Calculated properties

crystal & space group & system & theory & remark & ionization energy [eV] \\
\hline
trigonal In₃AlN₄(112̄0) slab & P3m1 & 8.6 Å film & DFT (PBEsol) & - & 5.38 \\
trigonal ScAl₂N₃(0001) slab & P3̄m1 & 12.7 Å film & DFT (PBE) & - & 4.07 \\
monoclinic Sb₂SeTe₂ & Pm & 2D form, 2 layers & PBE+D3(BJ) & doubtful & 4.98 \\
BiSbTe3 & R3m & sheet, 2 layers & PBE+D3(BJ) & doubtful & 4.78 \\